DFT results

Within r2SCAN+rVV10, FeSe in Fm-3m (remark: not the ground state; doubtful) is found to have an energy relative to the P4/nmm structure of -19.04 meV/atom. TiNiSi in F-43m was studied in PW91, where its hole mass (harmonic mean over directions) equals 1.151 m_e. Within r2SCAN, TiSiC2 in P3m1 is found to have a bulk modulus of 193 GPa. Within PET-OMAD-S (machine-learned potential), Ag2GaAlS4 in I-4 (under biaxial strain of +0.8% in the (001) plane) is found to have a lowest optical phonon at the zone centre (negative if imaginary) of 36.32 cm⁻¹.